First-principles data

Calculations on Al6PSb5 (space group P3m1) with TASK yield an electron effective mass of 0.24 electron masses.
With DFT-PBEsol, we obtain for B2NP (space group I-42d) a volume of 8.5 Å³ per atom.
Calculations on Y2SbTe (space group P4/mmm) with TM yield a volume of 28.7 Å³ per atom.
With DFT-PBEsol, we obtain for the Ti-Nb-Pd compound TiNbPd4 (space group Pmmm) a longitudinal speed of sound in a polycrystal of 5.362 km/s, a transverse speed of sound in a polycrystal of 2.620 km/s and an elastic Debye temperature of 355.2 K.